DFT results

trigonal MoN$_{2}$Zr [P3m1, #156]
functional: DFT-PBE
remark: doubtful: it includes the strain energy of another functional's geometry
formation energy: -0.82 eV per atom

tetragonal CSiTa$_{2}$ [P4/mmm, #123]
functional: PET-OMAD-S (machine-learned potential)
remark: without LO-TO splitting
highest zone-center phonon frequency: 504 cm⁻¹

monoclinic ordered TiGe$_{0.5}$Si$_{1.5}$ [C2, #5]
functional: MS2
remark: doubtful: it includes the strain energy of another functional's geometry
formation energy: -0.44 eV per atom

PbGeP2 [P3m1], on the lattice of PbSiP2
functional: DFT-r2SCAN
theoretical band gap: 0.00 eV